tetragonal magnesium telluride (P4_2/mnm) by r2SCAN+rVV10 => mean phonon frequency (Mg) 224 cm-1, mean phonon frequency (Te) 91 cm-1
hexagonal barium rhodium molybdenum oxide Ba3Rh2MoO9 (P6_3/mmc) by r2SCAN => mean phonon frequency (Ba) 99 cm-1, mean phonon frequency (Rh) 251 cm-1, mean phonon frequency (Mo) 276 cm-1, mean phonon frequency (O) 419 cm-1
CoNbO4 (C2/m) by r2SCAN+U => mean phonon frequency (Co) 339 cm-1, mean phonon frequency (Nb) 278 cm-1, mean phonon frequency (O) 490 cm-1
trigonal Li2BaMg(PO4)2 (P-3) by r2SCAN => mean phonon frequency (Li) 382 cm-1, mean phonon frequency (Ba) 114 cm-1, mean phonon frequency (Mg) 302 cm-1, mean phonon frequency (P) 646 cm-1, mean phonon frequency (O) 505 cm-1